{"formula": "Sn3Si5C3Ge5", "sg": "Pm", "case": "neutral missing Si atom (site 2 of 5), 32 atoms per supercell", "xc": "PBEsol", "electronic DOS in a window of about ±0.4 eV centered on the Fermi energy [states/eV per atom]": 0.183}
{"formula": "Ca2MgPd4Sb3", "sg": "P-4m2", "case": "neutral missing Pd atom (site 1 of 3), 30 atoms per supercell", "xc": "PBEsol", "electronic DOS in a window of about ±0.4 eV centered on the Fermi energy [states/eV per atom]": 0.474}
{"formula": "Fe3Co2Pd (110) surface", "sg": "P4/mmm", "case": "7.7 Å thick", "xc": "optB88-vdW", "magnetic moment per atom [μB/atom]": 2.06}
{"formula": "hexagonal chromium disilicide", "case": "Br substitutional on Si, 1 out of 18", "xc": "PBEsol", "substitution energy [eV]": 5.25}
{"formula": "Pd5Te", "sg": "Cmmm", "case": "neutral Te vacancy, 36-atom cell, Pd-rich", "xc": "SevenNet-l3i5 (machine-learned potential)", "energy of formation [eV]": 1.11}
{"formula": "BiSbOS2", "sg": "Cm", "xc": "HSE06", "theoretical bandgap energy [eV]": 1.96}
{"formula": "TiGeO4", "sg": "P21/c", "case": "(001) surface, 9.8 Å film", "xc": "r²SCAN+rVV10", "ionization energy [eV]": 7.13}
{"formula": "ScGeBiTe4", "sg": "R3m", "case": "sheet, 1 layer", "xc": "r²SCAN+rVV10", "ΔEf [eV atom⁻¹]": -0.54}
{"formula": "TiTaIr2Co4", "sg": "Pmm2", "case": "neutral missing Co atom (site 1 of 4), 32 atoms per supercell", "xc": "PBEsol", "electronic DOS in a window of about ±0.4 eV centered on the Fermi energy [states/eV per atom]": 1.081}
{"formula": "scheelite-type BaMoO4", "sg": "I41/a", "case": "Au substituting for Mo, 1 in 4", "xc": "PBEsol", "mean dopant-site bond length (CN = 4) [Å]": 1.895, "ΔV/V (per-atom volumes) [%]": -0.549}
{"formula": "Sb4SiSe7S", "sg": "R3m", "xc": "HSE06", "ΔEf [eV atom⁻¹]": -0.30}
{"formula": "Cr4AgZnTe8", "sg": "F-43m", "xc": "r2SCAN", "magnetic moment per atom [μB/atom]": 0.83}